Calculated properties

Within r²SCAN, a Sc substitutional on Zr in CaZrMn$_4$Si$_4$ (P4/mmm, tetragonal) (substitution level 1/4) is found to have a substitution energy of 0.2 eV.
LaO$_3$(100) (Cmcm, orthorhombic) (film thickness 10.1 Å) was studied in SevenNet-0 (machine-learned potential), where its surface energy equals 0.8 J m-2.
A (11$\bar{2}$0)-oriented slab of Li$_2$TlAsI$_6$ (roughly 11 angstroms thick, using the ordered phase's crystallographic axes, outermost iodine atoms replaced by chlorine) was studied in r²SCAN (remark: doubtful: a label or description may not fit the structure that was computed), where its ionization energy equals 6.3 eV.
Within PBEsol+DMFT, Fe$_8$Al (I4/mmm, tetragonal) is found to have a maximum long-time d-shell magnetic moment in the paramagnetic phase of 2.020 μB and a largest equal-time local magnetic moment of any d shell of 2.465 μB.
Within GGA-PBEsol, neutral antisite Mg on the Sr sublattice in SrMg$_5$ (P6/mmm, hexagonal) (72 atoms per supercell) is found to have a DOS near E$_F$ (about ±0.4 eV) of 0.583 states/eV per atom.
Cs$_4$PtO$_4$(010) (C2/m, monoclinic) (film thickness 9.9 Å) was studied in HSE06, where its ionization energy equals 4.1 eV.
CaMnFeGe$_2$(100) (I$\bar{4}$m2, tetragonal) (film thickness 5.8 Å) was studied in r²SCAN, where its DOS near E$_F$ (about ±0.2 eV) equals 0.475 states/eV per atom, its electron spin polarization in an energy window around E$_F$ equals -19.45 % and its maximum local spin moment equals 3.396 μB.
Within GGA-PBEsol, a Bi substitutional on S in CsGdS$_2$ (P6$_3$/mmc, hexagonal) (substitution level 1/16) is found to have a cell length a of 4.097 Å, a lattice parameter c of 16.07 Å, a ⟨d$_{NN}$⟩ (dopant site, 3-fold coordination) of 3.123 Å and a change in cell volume per atom of 2.467 %.
Within HSE12s, a (11$\bar{2}$0)-oriented slab of RbNaTlBi (~11 Å thick, indexed on the ordered crystal's axes) is found to have a calculated min. direct gap of 1.020 eV.
silver lanthanum double molybdate (I$\bar{4}$, tetragonal) was studied in GGA-PBEsol, where its formation enthalpy equals -2.2 eV atom⁻¹.
Within HISS, Bi substituting for Te (site 4 of 5) in Pt5S2Se3Te5 (P3m1) (1 in 15) is found to have a DOS near E$_F$ (about ±0.4 eV) of 0.171 states/eV per atom.
A Se substitutional on Sb (site 2 of 3) in In$_5$As$_2$Sb$_3$ (Cm, monoclinic) (substitution level 1/9) was studied in r²SCAN, where its cell length a equals 14.92 Å, its unit-cell edge length b equals 4.523 Å, its lattice parameter c equals 11.02 Å, its ⟨d$_{NN}$⟩ (dopant site, 4-fold coordination) equals 2.795 Å and its change in cell volume per atom equals -0.319 %.
Within SG4, neutral antisite Ti on the vanadium sublattice (site 2 of 2) in V$_2$Ti$_2$MoC$_5$ (R3m, rhombohedral) (vs. pure elements, 40 atoms/cell) (remark: doubtful: it includes the strain energy of another functional's geometry) is found to have an E$_{form}$ of -0.9 eV.
Within LDA, Ti$_4$InSn (P$\bar{6}$m2, hexagonal) is found to have a DOS near E$_F$ (about ±0.4 eV) of 1.124 states/eV per atom.
Within rVV10, a neutral Mo-site vacancy (site 1 of 3) in TaMo$_3$Se$_7$Te (P3m1, trigonal) (vs. pure elements, 36 atoms/cell) is found to have an E$_{form}$ of 3.3 eV.
Within GGA-PBEsol, a two-dimensional (2D) nanosheet of Pt$_3$S$_2$Te$_4$ is found to have an E$_{vac}$ − E$_{CBM}$ of 4.3 eV.
Ca$_3$As$_2$P (P$\bar{6}$2m, hexagonal) was studied in BEEF-vdW (remark: doubtful: the gap is so narrow that the bands may be crossed or inverted), where its calculated electronic band gap equals 0.1 eV.
RaMg$_2$S$_3$ (Immm, orthorhombic) was studied in HISS, where its calculated min. direct gap equals 4.083 eV.
Within r²SCAN, TaNbW2 (P4/mmm) is found to have a formation enthalpy of -0.1 eV atom⁻¹.
Within optB86b-vdW, YAgS$_2$(001) (P$\bar{4}$2$_1$m, tetragonal) (film thickness 4.1 Å) is found to have an E$_{vac}$ − E$_{CBM}$ of 3.7 eV.
A Ta substitutional on W in WMo$_9$ (P4/mmm, tetragonal) (substitution level 1/4) was studied in GGA-PBEsol, where its DOS near E$_F$ (about ±0.4 eV) equals 0.614 states/eV per atom.
Ca$_3$PdIn$_3$Sn$_2$(10$\bar{1}$0) (P$\bar{6}$2m, hexagonal) (film thickness 19.6 Å) was studied in r²SCAN, where its surface energy equals 0.8 J m-2.
Within r2SCAN+rVV10, a Fe substitutional on Sc in scandium orthoniobate (C2/m, monoclinic) (substitution level 1/6) is found to have a total spin magnetic moment of the cell of 5 μB and a maximum local spin moment of 4.016 μB.
Within PET-OMat-S (machine-learned potential), Co substituting for Ni (next to 4 Fe, 4 Mn and 4 Ni) in Mn2Fe3Ni3 (P4mm) (1 in 12) is found to have a substitution energy of 0.2 eV.
Within r²SCAN, a Zr substitutional on La (site 2 of 3) in La$_5$NS$_4$ (C2/m, monoclinic) (substitution level 1/15) is found to have a DOS near E$_F$ (about ±0.4 eV) of 0.460 states/eV per atom.
Within r²SCAN, a B substitutional on Si in orthorhombic beryllium silicon nitride (substitution level 1/16) is found to have a cell length a of 4.953 Å, a unit-cell edge length b of 5.716 Å, a lattice parameter c of 4.653 Å, a ⟨d$_{NN}$⟩ (dopant site, 4-fold coordination) of 1.621 Å and a change in cell volume per atom of -1.222 %.
Within HSE06, La$_2$Cu$_2$SO$_3$ (R$\bar{3}$m, rhombohedral) is found to have a median photon energy of the optical transitions of 7.303 eV.
In substituting for Sb in Y5Sb3 (P63/mcm) (1 in 12) was studied in PET-OMat-S (machine-learned potential), where its substitution energy equals 1.2 eV.
The (100) surface of SnGe5 (Cmc21) (12.3 Å film, hydrogen-capped) was studied in TM, where its ionization energy equals 4.4 eV.
GaMgBi$_2$ (P4/mmm, tetragonal) was studied in BEEF-vdW, where its calculated electronic band gap equals 0.0 eV.
L10 VRh(110) (film thickness 3.8 Å) was studied in BEEF-vdW, where its DOS near E$_F$ (about ±0.2 eV) equals 1.448 states/eV per atom.
Within r²SCAN, Ba$_2$Ag$_4$SnGe$_3$ (P$\bar{4}$m2, tetragonal) is found to have a cell length a of 4.622 Å and a lattice parameter c of 11.25 Å.